Task: estimate the r2SCAN meta-GGA result for an O atom (bonded to 1 In and 2 Ga; to 1 In, 1 Ga and 1 Zn without the defect; 2.60 Å from the defect) at an O vacancy (charge +2; the missing O was bonded to 1 In, 1 Ga and 1 Zn; nearest metals Ga at 2.1 Å, In at 2.5 Å, Zn at 2.5 Å, In at 3.3 Å and Ga at 3.4 Å) in a-InGaZnO4 (low density, 4.75 g/cc) (remark: such values missed their lab check; a learned potential made the glass).
Answer: quadrupole coupling C_Q of ¹⁷O 4.85 MHz and field-gradient asymmetry η 0.27